crystal  method  distance to the nearest Ir atom (at its lowest site) [Å]  height above the clean surface's outermost atom (at its lowest site) [Å]  Bader charge (at its lowest site) [e]  magnitude of its Hirshfeld spin moment (at its lowest site) [μB]
Ti adatom on Ir(100)  r2SCAN+rVV10  2.48  1.63  1.41  0.00